gaseous V(OMe)2⁺, triplet, cation of: dimethoxovanadium / ωB97X-D3(BJ) / center–ligand internuclear distance R(V–O) 1.712 Å / angle O-V-O 177 deg